Calculated properties

thermal ALD of HfSi on Si-terminated HfSi(210) (axes b < c < a) from Hf(CH3O)(MeCp)2(CH3), then Si2H6, doses: 10 Pa for 2 s then 100 Pa for 10 s, with 5 s purges / a mean-field microkinetic model on optB88-vdW//rev-vdW-DF2 (worse than guessing on published processes) (remark: this model missed its lab check; the model has no sink for the precursor's carbon, so any that stays limits growth; no growth of HfSi, with solid SiC favoured; that may be false, as this functional puts deposition too far uphill) / net growth per cycle of hafnium at a deposition temperature of 200 °C: 0.00 atoms/nm² / net growth per cycle of silicon at a deposition temperature of 200 °C: 0.00 atoms/nm² / net growth per cycle of hafnium at a deposition temperature of 300 °C: 0.00 atoms/nm² / net growth per cycle of silicon at a deposition temperature of 300 °C: 0.00 atoms/nm² / net growth per cycle of hafnium at a deposition temperature of 400 °C: 0.00 atoms/nm² / net growth per cycle of silicon at a deposition temperature of 400 °C: 0.00 atoms/nm²